Within a fit to the RPA's screening (on r2SCAN's bands), CaC2-type BaO2 is found to have an inverse range of the screening of 1.41 Å⁻¹.
Si3AsH6 (P-3, #147) was studied in a fit to the RPA's screening (on r2SCAN's bands), where its inverse range of the screening equals 0.98 Å⁻¹.
BiLiS2 (Fd-3m, #227) was studied in a fit to the RPA's screening (on r2SCAN's bands), where its inverse range of the screening equals 1.22 Å⁻¹.
Within a fit to the RPA's screening (on r2SCAN's bands), In2AlAs3 (Cc) is found to have an inverse range of the screening of 1.16 Å⁻¹.
MgHg4S5 (I-4m2) was studied in a fit to the RPA's screening (on r2SCAN's bands), where its inverse range of the screening equals 1.19 Å⁻¹.
Within a fit to the RPA's screening (on r2SCAN's bands), Lu3Ba4NaH6O6 (R-3, #148) is found to have an inverse range of the screening of 1.28 Å⁻¹.
Within a fit to the RPA's screening (on r2SCAN's bands), Na2S2O7 (P-1, #2) is found to have an inverse range of the screening of 1.40 Å⁻¹.
Within a fit to the RPA's screening (on r2SCAN's bands), GeNF (P-3m1, #164) is found to have an inverse range of the screening of 1.31 Å⁻¹.